Calculated properties

hafnia, (001)-oriented film, ≈13-Å-thick layer by HSE06@PBE => valence band maximum below the vacuum level 7.14 eV
Pb5S4Te (C2/m), (110) surface, 8.2 Å film by PBE0@PBE => valence band maximum below the vacuum level 5.42 eV